[ωB97M-V//ωB97X-D3(BJ)] the gas-phase protolysis Ni(CH2CHCH2)Cp + HCOOH → Ni(CH2CHCH2)(HCOO) + CpH (remark: this method missed its lab check on transition metals' reaction enthalpies): molar reaction enthalpy ΔrH at T = 298 K = 25.9 kJ mol⁻¹, ΔG_rxn (100 °C, 1 bar) = 24.5 kJ mol⁻¹, ΔG_rxn (200 °C, 1 bar) = 23.8 kJ mol⁻¹, ΔG_rxn (300 °C, 1 bar) = 23.1 kJ mol⁻¹, ΔG_rxn (400 °C, 1 bar) = 22.4 kJ mol⁻¹
[RPBE//rev-vdW-DF2] adsorbed CH3C(C)C(CH)CH3 on the Ru/Si-terminated (110) surface of CsCl-type RuSi (remark: the same calculation in rev-vdW-DF2 missed its lab check): formation energy (reference species: CH4(g), H2(g)) = 8.18 eV
[RPBE//rev-vdW-DF2] MoO2I2* on B-precovered Mo(110), 23.2 B nm⁻², A = 1.12 nm² (remark: the same calculation in rev-vdW-DF2 missed its lab check on clean surfaces; it may split as it lands; it binds differently on the clean surface): shift in adsorption energy vs. the clean surface (positive if weaker) = 3.57 eV
[HSE06 on r2SCAN geometries] indium zinc oxide (amorphous, 1 In per 5 Zn), In atom (neighbours O at 2.09, 2.10, 2.13, 2.15 and 2.32 Å; nearest metal Zn at 2.90 Å; 4.39 Å from the defect) at interstitial H (charge 0; as H on metal; nearest metals Zn at 1.7 Å, Zn at 2.2 Å, Zn at 2.6 Å, In at 2.6 Å and Zn at 2.6 Å) (remark: a learned potential made the glass; this method's Ga and In couplings were 30 to 70% too small in two measured radicals; the isotropic part lacks core polarization; this form is never the stable one in HSE06): ¹¹⁵In isotropic hyperfine coupling constant = 55.3 MHz, ¹¹⁵In hyperfine coupling tensor principal component (smallest in magnitude) = 50.7 MHz, ¹¹⁵In A-tensor principal value (middle by absolute value) = 50.8 MHz, principal value of A(¹¹⁵In) with the largest magnitude = 64.4 MHz
[r2SCAN+rVV10] polar orthorhombic Hf0.5Zr0.5O2 (space group Pca2₁), -1% biaxially strained (111) film, disorder represented by a single Hf16Zr16O64 SQS, concerted polarization flip along the tetragonal pathway: mean anion displacement relative to the cations = 0.590 Å, effective charge per anion over the polarization reversal path = -1.96 e
[r2SCAN-D4//ωB97X-D3(BJ)] gas-phase DEA reaction ReOF + e⁻ → ReO⁻ + F (remark: not checked against measurements): 0 K thermochemical threshold energy = 4.60 eV
[ωB97M-V/C-PCM//B3LYP-D4] cleavage of the Si–H bond in the SiH(SiH3)2–H cluster model of silicon by F⁻ in aqueous solution, no further explicit waters, etchant at 1 mol/L (remark: this method missed its lab check; with so few waters the separated reactants lie too high, so the etchant seems too reactive): Gibbs free energy of the reactant complex relative to the separated reactants at 25 °C = 15.7 kJ mol⁻¹, ΔGPC relative to isolated reactants (T = 25 °C) = 60.3 kJ mol⁻¹
[r2SCAN+rVV10] amorphous HfO2 with 6.7 F/nm², reaction Hf(CH3)* + F* + Al(CH3)3(g) → Hf(CH3)2* + AlF(CH3)2(g) at a top Hf atom (originally bonded to 5 F and 1 O), cell area 1.19 nm² (remark: not checked against measurements; a state may be metastable; one patch of a glass that a learned potential made; the surface is metastable, as it has a lower form): reaction energy of the ligand uptake step = 0.59 eV
[LAK on r2SCAN geometries] amorphous In-Ga-Zn-O (In:Ga:Zn = 2:2:1), O atom (bonded to 1 In, 1 Ga and 2 Zn at 1.91 to 2.15 Å), quenched, defect-free, sample ID 8 (remark: such values missed their lab check; a learned potential made the glass): C_Q(¹⁷O) = -3.43 MHz
[transition-state theory with Eckart tunneling on PW6B95-D3(BJ)//ωB97X-D3(BJ)] bimolecular gas-phase insertion step SiH2 + Al(CH3)2Cl → Al(SiH2Cl)(CH3)2 (remark: the same calculation in ωB97M-V missed its lab check on rates; in ωB97M-V at 300 °C it's limited by collisions, so only an upper bound; overstated, as the saddle lies below the reactants; may be far slower at low pressure): common logarithm of the high-pressure limiting rate coefficient in cm³ molecule⁻¹ s⁻¹ at 100 °C = -9.3, common logarithm of the high-pressure limiting rate coefficient in cm³ molecule⁻¹ s⁻¹ at 200 °C = -9.3, common logarithm of the high-pressure limiting rate coefficient in cm³ molecule⁻¹ s⁻¹ at 300 °C = -9.2, common logarithm of the high-pressure limiting rate coefficient in cm³ molecule⁻¹ s⁻¹ at 400 °C = -9.2
[a collision-limit estimate on ωB97M-V//PBE0-D3(BJ)] gas-phase reaction ZrCl3(NHEt) → ZrCl3 + NHEt (remark: not checked against measurements): maximum possible log10 k∞ at 200 °C, k∞ in s⁻¹ = -24.6, maximum possible log10 k∞ at 300 °C, k∞ in s⁻¹ = -17.0, maximum possible log10 k∞ at 400 °C, k∞ in s⁻¹ = -11.7
[rev-vdW-DF2] fragmentation of adsorbed Al(C2H5)(CH3) into Al(C2H5) and CH3 adspecies on Al-terminated Al3Ti(110) (remark: this method puts whole depositions too far uphill): reaction energy relative to isolated adsorbed species, without coadsorbate interactions = 0.08 eV
[ωB97M-V/SMD//B3LYP-D4] the first intermediate in the aqueous cleavage of the Si-Si bond of SiH2(SiH3)-SiH3 (a cluster model of silicon) by NH2O⁻, 3 further explicit waters, etchant at 1 mol/L, associative path; at this point: adduct: Wiberg bond index of the Si–Si bond to the leaving group = 0.97, IAO net charge q(Si) of the central atom = 0.37 e, intrinsic atomic orbital (IAO) charge of the departing silicon = 0.33 e, Wiberg bond index of the newly formed Si–O bond = 0.33
[r2SCAN] amorphous In-Ga-Zn oxide (In:Ga:Zn = 2:1:3), In atom (bonded to 5 O; 2.97 Å from the defect) at an O vacancy (charge 0; the missing O was bonded to 1 In and 2 Zn; nearest metals In at 1.2 Å, Zn at 2.3 Å, Zn at 2.4 Å, In at 3.0 Å and Zn at 3.1 Å) (remark: not checked against measurements; a learned potential made the glass; includes a lasting rearrangement of the glass; with the core hole its sign may differ): initial-state ΔBE(In 1s) vs. the In mean in the defect-free film = 0.23 eV, initial-state indium 1s core-electron binding energy minus that of the same atom without the defect = 0.14 eV
[transition-state theory on r2SCAN+rVV10] non-crystalline SiOCN with 11 atom % H (represented by Si40O40N18C10H14), one H2O molecule (remark: not checked against measurements; the glass is a bond-switching model; for the intact gas, which may also react with the glass; uncertain by an order of magnitude or more; a real film may be far more permeable; in some cells the top is approximate, as no saddle converged): dilute-gas permeability at 200 °C (log10 of the value in mol/(m s Pa), median of 5 cells) = -16.2, dilute-gas permeability at 400 °C (log10 of the value in mol/(m s Pa), median of 5 cells) = -15.8
[HSE06 on r2SCAN geometries] a-InGaZnO4 at a low density of 4.75 g/cm³, O atom (bonded to 2 Ga and 1 Zn; 3.24 Å from the defect) at interstitial H (charge +1; as a hydroxyl; nearest metals Ga at 2.4 Å, In at 2.6 Å, Zn at 2.8 Å, Ga at 3.2 Å and Zn at 3.3 Å) (remark: such values missed their lab check; a learned potential made the glass): C_Q(¹⁷O) = 4.96 MHz
[r2SCAN] (20-23) symmetric tilt boundary about the [1-210] axis in hexagonal close-packed Ti (remark: r2SCAN puts another bulk phase lower): radius of the largest sphere that contains no nucleus = 2.07 Å
[HSE06] c-Si, manganese interstitial, charge +1, spin 2, about C3v symmetry, nucleus: Si with 4 Si at 2.34 to 2.35 Å, 4.81 Å from the atom with the most spin, mean of 3 alike (remark: the isotropic part lacks core polarization): weakest principal silicon-29 hyperfine coupling = -2.83 MHz, middle principal silicon-29 HFC value by magnitude = -2.91 MHz, ²⁹Si HF tensor principal value Aii (largest in magnitude) = -4.81 MHz
[r2SCAN+rVV10] hydroxylated anatase TiO2(001), with 4.7 terminal OH per nm², reaction O-H* + TiCl4 → O-TiCl3* + HCl (first ligand exchange), 1.28 nm² cell (remark: this method missed its lab check on barriers; other bonds change too): ΔE‡ measured from the infinitely separated reactants = -0.59 eV, reverse activation barrier measured from the adsorbed final state = 0.03 eV
[r2SCAN+rVV10 on rev-vdW-DF2 geometries] hydroxylated α-quartz SiO2(0001) (9.7 geminal silanols/nm²), ordered monolayer of the silanetriol C4H12O3Si (O-H* + R-Si(OH)3 → O-Si(OH)2R* + H2O, R = butyl) (remark: not checked against measurements; the silanes aren't cross-linked; a small difference, which magnifies errors; at one density or more, includes a rearrangement of the surface): reaction energy ΔEr per molecule inserted into the monolayer (from 3.25 to 4.87 molecules/nm², negative if downhill) = -1.0 eV
[PBEsol on HSE06 geometries] hafnon (HfSiO4), pair made of a vacancy on the oxygen sublattice and the hydrogen interstitial, charge 0, spin 1/2, about Cs symmetry, nucleus: Si with 4 O at 1.62 Å, 7.27 Å from the atom with the most spin (remark: this charge is never the stable one; the isotropic part lacks core polarization): isotropic part of the ²⁹Si hyperfine tensor = -18.1 MHz, b(²⁹Si) (A∥ = a + 2b) = -0.86 MHz
[HSE06 on r2SCAN geometries] 1.5×10²¹ cm⁻³ N-doped Si3Ge (P-4m2 host, Si-site dopant fraction 4.17%), ordered alloy, periodic array of neutral dopants, site beside 4 Si, at the undoped r2SCAN lattice, site symmetry m, no spin-orbit coupling (remark: not checked against measurements; another form is close in energy, and other methods may prefer it): energy of the conduction valley at 0.33 of the way from Γ to Z relative to the band edge (undoped host) = 0.180 eV, change on doping in the energy of the conduction valley at 0.33 of the way from Γ to Z relative to the band edge = -0.015 eV
[r2SCAN] amorphous In-Ga-Zn-O (In:Ga:Zn = 3:1:2), O atom (bonded to 2 In, 1 Ga and 1 Zn; 2.53 Å from the defect) at an O vacancy holding one H (charge +1; as H on metal; the missing O was bonded to 2 In, 1 Ga and 1 Zn; nearest metals In at 2.0 Å, In at 2.2 Å, Ga at 2.3 Å, Zn at 2.9 Å and Ga at 3.3 Å) (remark: not checked against measurements; a learned potential made the glass; without the cell's charged background, about 0.2 eV higher per unit of positive charge; with the core hole its sign may differ): initial-state ΔBE(O 1s) vs. the O mean in the defect-free film = 0.48 eV, initial-state oxygen 1s core-electron binding energy minus that of the same atom without the defect = 0.15 eV
[RPBE at r2SCAN's lattice] rock-salt MgO, hydrogen interstitial, charge +1, C3v symmetry, local vibrational mode: the highest of 2, mainly a stretch of O-H: harmonic vibrational frequency = 3318 cm^-1